Calculated properties

monoclinic K3Rh2IrSe6 (C2/m) / r2SCAN meta-GGA / formation energy: -0.84 eV/atom